Computed values

HSE06-D3(BJ)//r2SCAN+rVV10 with a ωB97M-V cluster correction gives the etch step (*O)3GeF + HF(g) + H2O(g) → (*O)2GeF2 + *OH + H2O(g) (HF breaking the Ge-O back bond, with H2O as the proton's relay; Ge in place of the reacting Si atom) on single-silanol-terminated (101) surface of α-cristobalite SiO2 with a hydroxyl density of 4.9 nm⁻² (1.63 nm² cell) (remark: not checked against measurements) a total adsorption energy of the two co-adsorbed reactants (negative for exothermic adsorption) of -1.26 eV and a ΔE (separated reactants → adsorbed products) of -0.46 eV.
r2SCAN+rVV10 predicts that the etch step (*N)2SiF2 + HF(g) + MeOH(g) → (*N)SiF3 + *NH + CH3OH(g) (HF breaking the Si-N back bond, with MeOH as the proton's relay; once the site has reacted with 1 HF; the site also has a dative bond to *NH2) on (0001) face of beta-Si3N4 carrying 6.0 NH2 and 6.0 NH groups per square nanometer (1.50 nm² cell) (remark: not checked against measurements; a lower adsorbed state, with the proton already passed, may exist) has a total adsorption energy of the two co-adsorbed reactants (negative for exothermic adsorption) of -1.36 eV.
HSE06-D3(BJ)//r2SCAN+rVV10 predicts that the etch step (*Si)(*SiH)2SiH + HF(g) + HF(g) → (*Si)(*SiH)2SiF + HF(g) + H2(g) (HF replacing H, with a second HF as the proton's relay) on hydrogen-terminated silicon (110) with one Si-H bond per top-layer atom (1.25 nm² cell) (remark: not checked against measurements) has a total adsorption energy of the two co-adsorbed reactants (negative for exothermic adsorption) of -0.47 eV, an overall reaction energy (isolated reactants to isolated products) of -0.82 eV, a ΔE (separated reactants → adsorbed products) of -1.15 eV and a combined desorption energy of the two volatile products of 0.33 eV.
ωB97M-V//r2SCAN+rVV10 predicts that the etch step (*Si)2GeF2 + HF(g) + H2O(g) → (*Si)GeF3 + *SiH + H2O(g) (HF breaking the Ge-Si back bond, with H2O as the proton's relay; once the site has reacted with 1 HF) on Si0.5Ge0.5(100)(2×1) with one H per dimer atom (at a site where one Ge atom starts bonded to F at 1.74, F at 1.76, Si at 2.39, Si at 2.39 Å, 1.22 nm² cell) (remark: not checked against measurements; one random arrangement of the alloy) has a total adsorption energy of both molecules before reaction, negative if bound of -0.96 eV, an overall reaction energy, separated reactants to separated products of -0.03 eV, an energy of the separated products relative to the separated reactants, at the most favourable site found of -0.34 eV and a ΔE_rxn (separated reactants → adsorbed products, before desorption) of -0.45 eV.
rev-vdW-DF2//r2SCAN+rVV10 predicts that the etch step (*Ge)3GeH + H2O(g) + NH3(g) → (*Ge)3Ge(OH) + H2(g) + NH3(g) (H2O replacing H, with NH3 as the proton's relay) on hydrogen-terminated germanium (111) with one Ge-H bond per top-layer atom (1.25 nm² cell) (remark: not checked against measurements) has a total adsorption energy of the two co-adsorbed reactants (negative for exothermic adsorption) of -0.54 eV, an overall reaction energy (isolated reactants to isolated products) of -0.05 eV, a ΔE (separated reactants → adsorbed products) of -0.33 eV and a combined desorption energy of the two volatile products of 0.28 eV.
rev-vdW-DF2//r2SCAN+rVV10 gives the etch step *Zr + *OH + HF(g) + NH3(g) → *Zr-F + H2O(g) + NH3(g) (HF turning OH into H2O, with NH3 as the proton's relay) on hydroxylated monoclinic ZrO2(-111) surface bearing 4.5 bridging OH/nm² (1.33 nm² cell) (remark: not checked against measurements) a total adsorption energy of both molecules before reaction, negative if bound of -1.79 eV, an overall reaction energy, separated reactants to separated products of -0.51 eV, a ΔE_rxn (separated reactants → adsorbed products, before desorption) of -2.19 eV and a desorption energy (E_des) of both product molecules of 1.68 eV.